Calculated properties

Task: estimate the r2SCAN+rVV10 result for FeMnSe₃Sn in Cmcm, No. 63.
Answer: maximum atomic magnetic moment μ_max 4.28 μB, magnetization 0.09 T, absolute value of the spin polarization at EF 100 % and min(E_non-FM) − EFM -183 meV per magnetic atom

Q: What does r2SCAN+DMFT at 600 K with a fixed double counting, paramagnetic give for Co2PdBi2 in I4/mmm (double counting: fixed, bands: r2scan, kelvin: 600)?
A: The band gap of the paramagnetic state from DMFT is 0.0 eV, the maximum persistent local moment μ_loc (one Cartesian component, paramagnetic DMFT) is 0.96 μB and the largest instantaneous local magnetic moment along one axis from DMFT is 1.63 μB.

Q: What does r2SCAN give for CrRhV₄ in Cmmm, No. 65?
A: The density is 7.65 g/cc, the cohesive energy Ec is 4.81 eV/atom and the DOS at EF is 0.572 per eV per atom.

Q: What does r2SCAN give for a (110)-oriented C₂Hf₈N₃ surface in C2/m, No. 12?
A: The work function φ is 3.12 eV.